Y₃AuAl₃Si₂ (space group P31m, No. 157), neutral Au_Y defect, 54-site supercell, all Δμ = 0 relative to the elemental phases by r²SCAN -> defect formation energy 2.2 eV
TaTi2Si3 (space group P2/m), neutral Ta vacancy, 36-atom cell, from the pure elements by SG4 (remark: doubtful: it includes the strain energy of another functional's geometry) -> defect formation energy 2.0 eV
PdZn₇ (space group Fm3̄m, No. 225), neutral Pd_Zn defect (next to 2 Pd and 10 Zn), Pd-rich environment, 32 atoms per supercell by r²SCAN+rVV10 (remark: doubtful) -> defect formation energy -1.6 eV
BaAl₂Sn₂ (space group P4/nmm, No. 129), neutral Va_Ba defect, 30-site supercell, all Δμ = 0 relative to the elemental phases by r²SCAN -> defect formation energy 2.7 eV
MgHfTi2C (space group P4/mmm), neutral Ti vacancy, 30-atom cell, from the pure elements by GGA-PBEsol -> defect formation energy 3.7 eV
AlSeO₄F (space group P1̄, No. 2), neutral Al_Se defect, 28-site supercell, all Δμ = 0 relative to the elemental phases by r²SCAN (remark: doubtful) -> defect formation energy -0.5 eV
ZrMoN2 (space group R-3), neutral Mo vacancy (site 1 of 2), 48-atom cell, from the pure elements by OFR2 (remark: doubtful: it includes the strain energy of another functional's geometry) -> defect formation energy 1.7 eV
Cs₂NaAsBr₆ (space group Fm3̄m, No. 225), neutral Naᵢ defect, 30-site supercell, all Δμ = 0 relative to the elemental phases by PET-OMat-S (machine-learned potential) -> defect formation energy -0.8 eV